Simulation summary

[PET-OMAD-S (machine-learned potential)] InAl5Sb6 (C222) (remark: without LO-TO splitting): highest Γ-point phonon frequency = 328 cm^-1
[r2SCAN] BaSnSeO6 (P312): ε(0) = 10.3
[HSEsol] MgCdZnSe3 (R3m, No. 160), on the lattice of MgCdZnS3: calculated lowest direct band-gap energy E_dir = 2.501 eV
[r2SCAN] MgSnO3 (C2/m, No. 12) (remark: without LO-TO splitting): highest Γ-point phonon frequency = 703 cm^-1
[r2SCAN] Ca2ZnNi2 (Immm, No. 71), +1.6% biaxial strain in the (100) plane: lowest optical phonon frequency at Γ (imaginary shown as negative) = 94.70 cm^-1
[PBEsol] Sb2Te5 (Fdd2, No. 43): hole conductivity effective mass (directional harmonic mean) = 0.503 m0
[rVV10] In2SnCl2Br2 (C2/m, No. 12): VRH shear modulus G = 4.64 GPa, polycrystalline Young's modulus (Hill) = 13.05 GPa, Hill-averaged Poisson ratio = 0.407, v_L (polycrystal) = 2.647 km/s, transverse sound velocity v_t of the polycrystalline aggregate = 1.049 km/s
[PBEsol] MnNi7 (Fm-3m), -2.25% biaxial strain in the (001) plane: lowest optical phonon frequency at Γ (imaginary shown as negative) = 135.3 cm^-1